{"formula": "monoclinic V6C5", "sg": "C2/m, no. 12", "xc": "phonons alone in r2SCAN, at 300 K", "electron λ_mfp (300 K, r2SCAN) [nm]": 4.9}
{"formula": "Al4C3", "sg": "P-3m1", "xc": "DFT-r2SCAN", "ΔE_f [eV atom⁻¹]": -0.21, "measured": "Al4C3 (R-3m): formation enthalpy -215.8 kJ/mol (298 K)"}